{"compound": "unsupported (100) nanosheet comprising 6 cationic layers of orthorhombic Pca21-HfO2", "system": "polar axis c, 1×2 cell, bare, doped with 1 Ti for Hf per 51 Å² cell, dopants in the second cation layer", "method": "r²SCAN on r²SCAN+rVV10 geometries", "remark": "not checked against measurements", "solution energy with chemical potentials set by rutile TiO2 and m-HfO2 [eV per Ti]": -0.033, "change in E_vac(dopant side) − E_vac(far side) due to doping [eV]": -0.01}
{"compound": "free-standing (-111) slab of monoclinic (P21/c) Hf0.5Zr0.5O2 with 6 cation layers", "system": "Hf and Zr in alternate planes, bare, doped with 1 Ti for Hf per 44 Å² cell, dopants in the middle layers", "method": "r²SCAN+rVV10", "remark": "not checked against measurements", "solution energy with chemical potentials set by rutile TiO2 and m-HfO2 [eV per Ti]": 0.341, "doping-induced change in vacuum-level offset (absolute value) [eV]": 0.10}
{"compound": "freestanding (101)-oriented tetragonal ZrO2 (P42/nmc) thin film with a thickness of 6 cation layers", "system": "indexed on a 3.6 × 3.6 × 5.2 Å cell, bare, doped with 1 Ti for Zr per 45 Å² cell, dopants in the second cation layer", "method": "LDA on r²SCAN+rVV10 geometries", "remark": "not checked against measurements", "solution energy with chemical potentials set by rutile TiO2 and m-ZrO2 [eV per Ti]": 0.159, "change in E_vac(dopant side) − E_vac(far side) due to doping [eV]": -0.01}